DFT results

Formula, System, Method, Remark, Valence band maximum below the vacuum level [eV]
BiSb3SeTe5, "2D form, uniaxially strained in-plane by +2%, normal to a shortest lattice vector", HSE06@PBE, doubtful, 5.24
SnGeS4, "2D form, cell parameters taken from SnGeSe4", HSE06, -, 7.49
Sb2S3, "2D form, -1.6% uniaxial strain along the shortest lattice vector", PBEsol+D3, -, 5.49
Sn4Se3Te, "2D form, biaxially strained in plane by +1.5%", SCAN+rVV10, -, 4.70
ScGeBiTe4, "2D form, biaxially strained in plane by +0.75%", WC, doubtful, 5.79
ZrS2, sheet, MS2, -, 6.77
WMoO6, 2D form, PBEsol, doubtful, 8.82
ScSb3Se4Te2, "sheet, +3% uniaxial strain in its plane, at right angles to a shortest lattice vector", LAK, doubtful, 5.82
Hf3TiS8, sheet, HSE06, -, 6.88
C3NH5Br, 2D form, HSE06, -, 7.40
USbAsO6, 2D form, MGGAC, doubtful, 6.99
HfZrTi2Se8, "sheet, +0.5% uniaxial strain in its plane, at right angles to a shortest lattice vector", r2SCAN, -, 5.67
Zr4Se3Te5, 2D form, r2SCAN+rVV10, -, 4.99
Sn2SSe, "sheet, +2.25% biaxial strain in its plane", PBE0@PBE, -, 5.00
Na2BrI, "2D form, cell parameters taken from Ag2BrI", MS2, doubtful, 6.16
NpSO5, "2D form, biaxially strained in plane by +3.6%", HSE06, -, 8.46
InI3, 2D form, HSEsol, -, 7.08
In3GaTe4, "2D form, +1.5% uniaxial strain along the shortest lattice vector", PBEsol, -, 5.43
B2NSb, 2D form, LAK, -, 4.59
Ge2Bi2Se5, sheet, sX-LDA, -, 6.07
WSSe, 2D form, optB88-vdW, doubtful, 6.01
Sb4SSeTe4, "2D form, -2% uniaxial strain along the shortest lattice vector", PBEsol, doubtful, 4.83
InSe, "2D form, +1.6% uniaxial strain along the shortest lattice vector", vdW-DF-C09, -, 5.84
ZnCl2, 2D form, LDA, -, 7.83
Sn2SeTe, 2D form, LDA, -, 4.54
CoCrS2Br2, 2D form, r2SCAN, -, 6.22
Ge2SeTe, 2D form, r2SCAN, -, 4.35
GeBiSbTe4, "2D form, biaxially strained in plane by +1.2%", HSEsol, doubtful, 5.60
WMoS3Te, "2D form, biaxially strained in plane by +3.2%", optB88-vdW, doubtful, 5.88
Sb4S3Se3, "2D form, biaxially strained in plane by +1%", HSE06@PBE, doubtful, 5.92
WMoS3Se, "2D form, uniaxially strained in-plane by +2%, normal to a shortest lattice vector", mTASK, doubtful, 5.87
BiSbTe3, "2D form, +4% uniaxial strain along the shortest lattice vector", PBEsol+D3(BJ), -, 5.17